Computed values

La8IrRuZn6 (space group Cmmm), at p = 1 GPa by PBEsol -> calculated VBM–CBM gap 0.00 eV